DFT results

cubic diamond (C), substitutional Pd, net charge +2 e | DFT-r2SCAN | separation between the palladium atom and each of its 4 nearest carbon atoms: 1.85 Å | Pd–C bond-stretching force constant (4 nearest C neighbours): 25.1 eV/Å²